We ran r2SCAN on AgGa4Sn in C2/m and found that its cell volume per atom is 20.7 Å3/atom.
When Cu4CdZnSn2S8 in P-42m is calculated with r2SCAN, the mean atoms-in-molecules (AIM) basin volume for Cu is 14.0 Å³, the mean atoms-in-molecules (AIM) basin volume for Cd is 19.5 Å³, the mean atoms-in-molecules (AIM) basin volume for Zn is 13.5 Å³, the mean atoms-in-molecules (AIM) basin volume for Sn is 18.8 Å³ and the mean atoms-in-molecules (AIM) basin volume for S is 25.2 Å³.
We ran r2SCAN+rVV10 on SiH2ClF in Cmc21 and found that its cell volume per atom is 15.9 Å3/atom.
We ran r2SCAN on SrAg6In6 in Immm and found that its unscreened Drude plasma energy is 4.92 eV, its lowest of the three principal unscreened plasma energies is 4.43 eV, its lowest plasmon energy is 9.77 eV, its −ε′/ε″ (633 nm) is 0.88, its solar absorptance of an opaque sample is 26 % and its T_lum (film thickness 10 nm) is 20 %.
When YFeGe3 in I4mm is calculated with r2SCAN, the average on-site plus induced spin moment μs per Fe is 0.62 μB.
We ran r2SCAN on ScMgIn6 in P4/mmm and found that its imaginary part of the interband dielectric function at 3 eV is 14 and its imaginary part of the interband dielectric function at 5 eV is 2.5.
When LaCu2O4 in I41/a is calculated with r2SCAN, the CBM effective mass is 1.40 m_e.
We ran r2SCAN on Li2EuSiS4 in I-42m and found that its ⟨q_Bader⟩(Li) is 0.89 e, its ⟨q_Bader⟩(Eu) is 1.53 e, its ⟨q_Bader⟩(Si) is 2.71 e and its ⟨q_Bader⟩(S) is -1.50 e.
When CaPd2GaSi in P4/nmm is calculated with r2SCAN, the E_f is -0.79 eV per atom.
We ran r2SCAN+rVV10 shifted to the HSE06 gap on C6H6CuN2O4 in C2/c and found that its RI at 589 nm (34° from the c axis) is 1.64, its real part of the refractive index at 589 nm with the electric field 29° off the a axis is 1.82 and its RI at 589 nm (along b) is 1.82.
When NaGdCoWO6 in P2_1 is calculated with r2SCAN+U, the net magnetic moment μ is 0.00 μ_B/atom.
When Co3SnO8 in P6_3mc is calculated with r2SCAN+U, the minimum Co–O interatomic distance is 1.85 angstrom and the minimum Sn–O interatomic distance is 2.03 angstrom.
When CeAgPa2O8 in F222 is calculated with r2SCAN, the mean atoms-in-molecules (AIM) basin volume for Ag is 14.7 Å³, the mean atoms-in-molecules (AIM) basin volume for Ce is 15.0 Å³, the mean atoms-in-molecules (AIM) basin volume for Pa is 15.1 Å³ and the mean atoms-in-molecules (AIM) basin volume for O is 12.3 Å³.
When K2PtSe2 in Immm is calculated with r2SCAN+rVV10, the elastic modulus c44 is 15.8 GPa, the elastic modulus c55 is 9.9 GPa and the elastic modulus c66 is 24.1 GPa.
When Li2TlInTe4 in I-4 is calculated with r2SCAN+rVV10, the cell volume per atom is 33.2 Å3/atom.
When Cm3Re2O10 in C2/m is calculated with r2SCAN, the Cm spin moment magnitude (with SOC) is 6.23 μB and the absolute local spin moment on Re including SOC is 0.16 μB.